Computed values

crystal & space group & case & theory & result \\
\hline
actinium copper selenide AcCuSe2 & P21/c & - & DFT-HSE06 & computed smallest direct gap 1.77 eV \\
MnFe2S4 & I-4 & - & DFT-r2SCAN & computed smallest direct gap 1.21 eV \\
Cd2SiTe4 & I-42m & - & HSEsol & computed smallest direct gap 2.42 eV; formation energy with respect to competing phases 11 meV/atom \\
thallium tetrafluoroberyllate & P-3m1 & - & DFT-HSE06 & computed smallest direct gap 5.20 eV \\
actinium copper niobium oxide AcCuNb2O7 & P2/m & - & DFT-HSE06 & computed smallest direct gap 3.04 eV \\
TaKI3Cl3 & R3m & - & DFT-HSE06 & computed smallest direct gap 1.95 eV \\
thallium scandium molybdenum oxide TlScMo2O8 & P-3m1 & - & DFT-HSE06 & computed smallest direct gap 4.84 eV \\
BrF5 & I4 & - & DFT-HSE06 & computed smallest direct gap 5.48 eV \\
lithium cobalt nitride Li4CoN2 & Pmm2 & - & DFT-r2SCAN & computed smallest direct gap 0.41 eV \\
Bi2CdTiO6 & R3 & - & DFT-r2SCAN & computed smallest direct gap 3.16 eV \\
dipotassium hexafluorostannate & P42/mnm & - & DFT-PBE & computed smallest direct gap 5.28 eV \\
BaYb2NiO5 & Immm & - & r2SCAN+U & computed smallest direct gap 0.39 eV \\
calcium iron oxide CaFe3O6 & C2/m & - & DFT-r2SCAN & computed smallest direct gap 0.92 eV \\
MgBe2As2 & P-3m1 & - & DFT-HSE06 & computed smallest direct gap 3.14 eV \\
MnCN2 & R-3m & - & DFT-HSE06 & computed smallest direct gap 3.95 eV; theoretical density 3.38 g/cm³ \\
dipotassium hexafluorotitanate & Fm-3m & - & DFT-HSE06 & computed smallest direct gap 7.29 eV \\
cesium silver tungsten selenide CsAgWSe4 & I-4 & - & HSEsol & computed smallest direct gap 2.33 eV; theoretical density 5.78 g/cm³; formation energy with respect to competing phases 56 meV/atom \\
Gd2NF3 & Pmc21 & - & DFT-r2SCAN & computed smallest direct gap 3.35 eV \\
palladium gallium telluride PdGa2Te4 & I4/m & no spin & DFT-r2SCAN & computed smallest direct gap 1.40 eV \\
IrSiS & P21/c & - & DFT-HSE06 & computed smallest direct gap 1.97 eV \\
Na3PbF6 & P21/c & - & DFT-HSE06 & computed smallest direct gap 1.30 eV \\
barium calcium magnesium telluride BaCaMgTe3 & Cmcm & - & HSEsol & computed smallest direct gap 2.20 eV; theoretical density 4.83 g/cm³; formation energy with respect to competing phases 26 meV/atom \\
thortveitite-type zinc pyrovanadate & - & - & DFT-HSE06 & computed smallest direct gap 3.74 eV \\
Cs4C6O14 & P1 & - & DFT-r2SCAN & computed smallest direct gap 2.98 eV \\
cesium scandium selenide CsScSe2 & R-3m & - & DFT-HSE06 & computed smallest direct gap 2.92 eV \\
NaC2N3 & C2 & - & DFT-HSE06 & computed smallest direct gap 4.08 eV \\
Li6SeS2 & Immm & - & DFT-PBE & computed smallest direct gap 3.21 eV \\
lithium copper manganese telluride LiCuMnTe2 & Fdd2 & - & DFT-r2SCAN & computed smallest direct gap 1.57 eV \\
Cs2AgCuO4 & Amm2 & - & DFT-HSE06 & computed smallest direct gap 3.15 eV \\
cesium thallium fluoride Cs2TlF5 & C2/m & - & DFT-HSE06 & computed smallest direct gap 5.05 eV \\
cesium copper mercury sulfide CsCuHgS2 & Cmme & - & DFT-HSE06 & computed smallest direct gap 2.98 eV \\
Ag3FeCl6 & P21/c & - & r2SCAN+rVV10 & computed smallest direct gap 0.76 eV \\